Simulation summary

Calculations on PtBr2I2 [Cmmm, #65] with HSE06+D3(BJ) yield a theoretical band gap of 0.99 eV. With r2SCAN, we obtain for hexagonal tantalum disilicide (+2% uniaxial strain along [11-20], other dimensions held) a density of states within about 0.2 eV of the Fermi level of 0.323 states/eV per atom, an energy relative to the unstrained cell of 6.631 meV/atom and a uniaxial stress, positive in tension of 7.205 GPa. Calculations on Mn6S4SeTe [Cm, #8] with BEEF-vdW (remark: not the ground state) yield a magnetic moment of 2.48 μB/atom. With RPA@r2SCAN, we obtain for AgBiTe2 (silver bismuth telluride) [P4/mmm, #123] (remark: doubtful: it includes the strain energy of another functional's geometry) an energy relative to the R3m structure of -68.66 meV/atom. With PET-OMat-S (machine-learned potential), we obtain for Co4Pt5 [I4/mmm, #139] a volume of 13.7 Å³/atom. With BEEF-vdW, we obtain for MnFe9CoPt [I4/mmm, #139] (I4/mmm order with 0% unlike pairs) (remark: doubtful: it includes the strain energy of another functional's geometry) an energy relative to the P4mm order of -2.926 meV/atom. Calculations on SrY2S3 [P-3m1, #164] (P3m1 order with 17% unlike pairs) with WC (remark: doubtful: a label or description may not fit the structure that was computed) yield a density of states within about 0.4 eV of the Fermi level of 0.333 states/eV per atom. Calculations on Zr3Si5C8 [P3m1, #156] with r2SCAN yield a volume of 12.5 Å³/atom. Calculations on Ca2AgCuS2F2 [P-4m2] with HSE06 yield an onset of strong absorption (10 per μm) of 4.255 eV, a reflectance at 589 nm of 15.19 %, a refractive index at 589 nm of 2.277, an extinction coefficient at 589 nm of 0.000, a refractive index at 193 nm of 2.385 and an extinction coefficient at 193 nm of 1.144. With r2SCAN, we obtain for Cr3NiP4 [P-1] (remark: not the ground state; doubtful: it includes the strain energy of another functional's geometry) an energy relative to the Pm order of 15.70 meV/atom. Calculations on WCo4Ga3 [P4/mmm, #123] with optB88-vdW yield a density of states within about 0.2 eV of the Fermi level of 0.610 states/eV per atom. With HSE06+D3(BJ), we obtain for ZrTi2S3Se3 [Cm, #8] (on the lattice of Hf2ZrS3Se3) a theoretical smallest direct gap of 1.008 eV.